r²SCAN+rVV10 run on bare, unpassivated (-111) surface of the monoclinic polymorph of HfO2, Cl atom (in C2H6ClSi; bonded to Si, and to Hf of the surface) of reacted SiMe2Cl2 (split into C2H6ClSi (on Hf and O) and Cl (on Hf)), adsorbed at an areal density of 0.76/nm² (remark: other products may be lower) finished: bond length Cl-Si = 2.15 Å, bond length Cl-Hf (to the surface) = 2.83 Å, height above the adsorbate-free surface's top heavy atom = 1.9 Å
r²SCAN+rVV10 run on pristine CoSi2(111) terminated by a complete Si–Co–Si triple layer, Cl atom (bonded to Si of the surface; one of 2 alike) of reacted PCl3 (split into P (on Co and Si), 2 × Cl (on Si) and Cl (on Co and Si)), adsorbed at an areal density of 0.91/nm² (remark: other products may be lower) finished: bond length Cl-Si (to the surface) = 2.09 Å, height above the adsorbate-free surface's top heavy atom = 2.2 Å